Computed values

| Crystal | Space group | Case | Functional | Remark | Result |
|---|---|---|---|---|---|
| reaction Cu(hfac)(cod)* → Cu(CF3C(O)CC(CF3)O)(cod)* + H* on Al-terminated θ-CuAl2(001) precovered with 15.9 Al per nm² | - | 1.83 nm² cell, cod: 1,5-cyclooctadiene, hfac: hexafluoroacetylacetonate | rev-vdW-DF2 | this method missed its lab check on clean surfaces' barriers; the surface itself rearranges; the clean surface was searched harder than the layer; it binds differently on the clean surface | difference in gas-referenced transition-state energy between the covered and clean surfaces (covered − clean) 0.61 eV |
| dissociation step Mo(C6H6)(CO)3(ad) → Mo(C6H6)(CO)2(ad) + CO(ad) on Mo(110) precovered with 9.1 × 10¹⁴ CO/cm² | - | in-plane cell area 1.75 nm² | harmonic transition-state theory on RPBE//rev-vdW-DF2 | the barrier may be too high, as the path starts above the reactants' lowest state; any barrier to entering the layer is left out; may be too fast, as any rise to the separated fragments isn't counted | log10 of the reactive sticking probability at 300 °C, assuming no blocking by the layer -15.6 |
| rock salt ZnO with Ge on 4.17% of the cation sites and compensating vacancies on 4.17% of the cation sites | - | stress-free, one quasi-random Zn44Ge2O48 cell | HSE06 on r2SCAN+rVV10 geometries | this method missed its lab check | calculated band gap Eg (counting any defect levels) 2.9 eV |
| Cl-terminated Si0.5Ge0.5(100)-(2×1) with one Cl per dimer atom | - | etch step (*Ge)(*Si)SiCl2 + HCl(g) → (*Ge)SiCl3 + *SiH (HCl breaking the Si-Si back bond; once the site has reacted with 1 HCl), simulation cell of 1.22 nm² | transition-state theory on HSE06-D3(BJ)//r2SCAN+rVV10 | r2SCAN+rVV10 missed its lab check on barriers; includes the strain of a crowded layer; one random arrangement of the alloy; other bonds change too | log10(r/s⁻¹) for barrier crossing per vacant site from the gas at 1 Torr and 25 °C -24.6; log10(r/s⁻¹) for barrier crossing per vacant site from the gas at 1 Torr and 250 °C -13.0; log10(r/s⁻¹) for barrier crossing per vacant site from the gas at 1 Torr and 600 °C -6.6; base-10 logarithm of the first-order rate constant in s⁻¹ for reaction of the adsorbed reactant at 25 °C -18.8; base-10 logarithm of the first-order rate constant in s⁻¹ for reaction of the adsorbed reactant at 250 °C -6.2 |
| indium zinc oxide (amorphous, 5 In per 1 Zn) | - | O atom (of a hydroxyl; neighbours Zn at 2.25 Å (which has 4 O), In at 2.25 Å (4 O), In at 2.40 Å (6 O); H at 0.973 Å; 0.97 Å from the defect) at interstitial H (charge -1; as a hydroxyl; nearest metals Zn at 2.5 Å, Zn at 2.7 Å, In at 2.8 Å, In at 2.8 Å and In at 2.9 Å) | r2SCAN | not checked against measurements; a learned potential made the glass; it may ionize in a larger cell; metals trap two of the electrons, and in HSE06 such forms are almost never as stable as charge +1; without the cell's charged background, about 0.2 eV higher per unit of positive charge; with the core hole its sign may differ | O 1s binding energy shift in the initial-state approximation, relative to the O mean in the pristine film 0.96 eV; O 1s BE shift (initial state only, same atom, defective minus pristine) 0.52 eV |
| 4H-SiC | - | pair made of carbon on the silicon site and fluorine replacing carbon, on a hexagonal Si lattice site and a quasi-cubic C lattice site, total spin moment 0 μB in the +1 charge state and 1 μB in the 0 charge state | HISS + one-dimensional multiphonon theory with HSE06 coupling | may be a broken-symmetry spin state; the carrier changes its orbital on the way; one vibration describes it poorly; from an extrapolated curve; such values missed their lab check badly, and real capture can be far faster | direct multiphonon hole capture cross-section at room temperature, charge state 0 1.2e-18 cm² |
| zinc-blende GaP | F-43m | N on P's site next to Zn on Ga's site, charge -1, C3v symmetry | r2SCAN | - | ⟨d(N–Ga)⟩ (defect N, 3 neighbors, 64-site cell, 1 k-point) 2.017 Å; net integrated spin magnetization 0 μB |
| bixbyite In2O3 | Ia-3 | pair made of magnesium replacing indium and tin replacing indium, charge +1, spin 1/2, on the In site with 6 O at a mean 2.18 Å and the In site with 6 O at a mean 2.19 Å, about C1 symmetry, nucleus: O with 1 Mg at 2.09 Å and 3 In at 2.20 to 2.25 Å, 2.55 Å from the atom with the most spin | HSE06 | - | oxygen-17 hyperfine interaction tensor eigenvalue closest to zero -3.18 MHz; ¹⁷O A-tensor eigenvalue of intermediate magnitude -3.56 MHz; principal component of A(¹⁷O) with the largest absolute value -80.4 MHz; core spin-polarisation contribution to A_iso(¹⁷O) 22.3 MHz |
| Mg-doped AlN in the planar-constrained layered hexagonal phase (18.8% cation substitution, compensating vacancies at 6.25% of N sites) | - | zero pressure, one Al39Mg9N45 SQS | HSE06 on r2SCAN+rVV10 geometries | not checked against measurements | VBM relative to wurtzite, aligned at the anions 0.78 eV; conduction-band offset relative to the wurtzite phase, aligned at the anions 0.24 eV |
| Al3InP4 | P-43m | sodium replacing indium, ordered phase of the alloy | DD-RSH-CAM | - | PL band width W(300 K) for electron capture by the -1 state 0.32 eV |
| interstitial H near the interface of Al2O3 on Si(001) | - | 0.5 Å into the amorphous Al2O3 from interface 1, the upper (001) face of Si against Al2O3, bonded to 1 O at charge +1, bonded to 1 Al at charge -1 | HSE06 | one site in one model; its rebonding leaves an atom further out short of a bond; its depth differs with its charge; this method missed its lab check | Hubbard U of the defect level, U_eff, with q = 0 as the middle charge state -0.20 eV |
| missing O atom near the interface of amorphous HfO2 with amorphous Al2O3 | - | z = 0.9 Å into a-HfO2 (z = 0 at interface 1), bonding neighbors: 1 Al, 2 Hf, EF = 0 at the a-HfO2 VBM, O2 molecules as chemical potential reference | HISS | one site in one model; not checked against measurements | E^f (q = 0) 6.82 eV |
| polar orthorhombic (Pca21) HfO2 with Mg on 6.25% of the cation sites and compensating vacancies on 3.12% of the O sites | - | clamped to the polar phase's (111) plane at 0% biaxial strain, in its own lowest orientation, one quasi-random Hf30Mg2O62 cell | r2SCAN+rVV10 | not checked against measurements | ΔE relative to the polar Pca2_1 film 0.0 meV per formula unit |
| InP | - | pair made of nitrogen replacing phosphorus and a vacancy on the phosphorus sublattice, 0 charge state, S = 1/2, symmetry close to C1 | DD-PBE0 on HSE06 geometries | this charge is never the stable one | total indium spin population 0.57 electrons; total nitrogen spin population 0.09 electrons; total phosphorus spin population 0.34 electrons |
| aqueous [MnI(H2O)5]⁺ | - | octahedral, sextet | ωB97M-V/SMD//B3LYP-D4 with no outer waters | - | Mn partial atomic charge (IAO) 1.40 e; intrinsic atomic orbital (IAO) partial charge of the I ligand -0.80 e; average intrinsic atomic orbital (IAO) charge per coordinated water molecule 0.08 e; q_IAO(most positive H) 0.433 e; Mn spin population 4.80 |
| bare w-ZnO(10-10) | - | F atom (in F4W; bonded to W; one of 3 alike) of the adsorbed product of the step WF5* → WF4* + F* (earlier: WF6 dissociates at its bond to F), areal coverage of 0.75 per square nanometer | r2SCAN on r2SCAN+rVV10 geometries | the product may have lower forms | Bader charge on F in the ground state -0.64 e; full span of initial-state F 1s XPS shifts within the set of like atoms (highest − lowest) 0.25 eV |
| RP Ba4Ti3O10 | - | strained film, (001) orientation, -2% biaxial strain, space group Fmm2, axes per the ideal Ruddlesden–Popper cell, a ≤ b | PBEsol | the same calculation in r2SCAN+rVV10 missed its lab check; functionals disagree on whether it's polar; the soft mode is very sensitive to the pseudopotentials; the cell is polar, so this may be a frozen ferroelectric's response; r2SCAN+rVV10 missed a lab check of how strain shifts anatase's soft mode | soft-mode wavenumber along a 58 1/cm; frequency of the soft mode polarized along b 58 1/cm; wavenumber of the soft transverse optical phonon polarised along c 109 1/cm; Δε_soft/ε_ion along a 0.38; relative weight of the soft mode in the phonon part of the permittivity (E ∥ b) 0.38; proportion of the ionic dielectric response along c arising from the soft phonon 0.19 |
| monoclinic HfO2 | P21/c | pair made of sulfur replacing oxygen and a vacancy on the hafnium sublattice, charge -1, spin 1/2, on the O site with 3 Hf at a mean 2.08 Å, about C1 symmetry, nucleus: Hf with 7 O at 1.98 to 2.24 Å, 3.82 Å from the atom with the most spin | DD-PBE0 on HSE06 geometries | this charge is never the stable one; the isotropic part lacks core polarization | ¹⁷⁷Hf Fermi contact hyperfine interaction -1.80 MHz; axial part (A∥ − A_iso)/2 of the ¹⁷⁷Hf hyperfine tensor 0.78 MHz |
| bare (100)-oriented TiN surface | - | ordered monolayer of the alkyne C8H6 (R-C≡CH → RCC* + ½ H2, R = phenyl), surface density 3.2 molecules per nm², 2 in each cell | rev-vdW-DF2 | this kind of calculation missed its lab check; such changes were mostly too negative | WF shift vs. uncoated substrate 0.93 eV |
| β-Si3N4(0001) surface with 6.0 F and 6.0 NH per nm² | - | Al atom (bonded to 3 C, and to F of the surface) of intact adsorbed AlMe3, areal coverage of 0.67 per square nanometer | r2SCAN ΔSCF on r2SCAN+rVV10 geometries | its lab check passed, but had no case like this; its calibration, in a metal, may not carry over; at best metastable, as a reacted form is lower | binding energy Eb of the aluminum 2p3/2 level with respect to the vacuum level of the surface without adsorbates (calibrated to one measured line) 77.92 eV |
| Pt(111)/w-AlN(0001)/Pt(111) capacitor in short circuit | - | 8 cation planes thick, fcc Pt strained to fit the film, abrupt single-domain model, with 1 N removed and 1 O added for each outermost cation at its top interface, polarized toward the top interface | PBEsol on r2SCAN+rVV10 geometries | not checked against measurements; an electrode reconstructed; an electrode reconstructed in the reference capacitor | n-type Schottky barrier shift at the top interface with respect to the stoichiometric case -2.45 eV |
| one H2O molecule on free-standing monolayer h-BN, 13-atom hole (three rings about one B), 9 rim atoms each with one H | - | - | HSE06-D3(BJ) on r2SCAN+rVV10 geometries | r2SCAN+rVV10 missed its lab check on the few such cases measured; partly strain, at r2SCAN+rVV10's lattice constant; only a gas that has settled in a well meets a barrier | ΔETS for permeation (vs. free gas) -0.247 eV |
| H transfer to the surface, SiHOC(CF3)(CHC(CF3)(O))* → SiOC(CF3)(CHC(CF3)(O))* + H*, on Rh(100) | - | - | RPBE//rev-vdW-DF2 | not checked against measurements | reaction energy relative to isolated adsorbed species, without coadsorbate interactions -0.58 eV |
| sinoite (Si2N2O) | - | pair made of nitrogen on the oxygen site and nitrogen on the oxygen site, charge +1, spin 1/2, about Cs symmetry, nucleus: N with 3 Si at 1.71 to 1.74 Å, 3.66 Å from the atom with the most spin, mean of 2 alike | HSE06 | - | isotropic part of the nitrogen-14 hyperfine tensor 3.06 MHz; ¹⁴N anisotropic hyperfine constant b (A∥ = a + 2b) 0.64 MHz; quadrupolar coupling constant CQ for nitrogen-14 -2.18 MHz; asymmetry of the EFG tensor 0.20; Voronoi spin population of the atom 0.010 electrons; s-orbital spin population in the atom's PAW sphere 0.001 electrons |